Calculated properties

## LaHf2Ir2 (I4/mmm)
r2SCAN meta-GGA results
CIELAB lightness L*: 76
a* value: 2
b*: 7
C*: 8